Simulation summary

According to DFT-HSE06, the Mg_Zr–V_O pair in m-ZrO2 (charge -1, spin 1/2, on the O site with 3 Zr at a mean 2.09 Å, about C1 symmetry, nucleus: O with 3 Zr at 2.09 to 2.24 Å and 1 Mg at 2.36 Å, 4.46 Å from the atom with the most spin) has a ¹⁷O HFC principal value Aii (lowest in magnitude) of -4.74 MHz, an intermediate-magnitude principal value of the ¹⁷O hyperfine tensor of -5.15 MHz, an oxygen-17 hyperfine interaction tensor eigenvalue farthest from zero of -16.6 MHz and an A_iso^core(¹⁷O) of 2.52 MHz.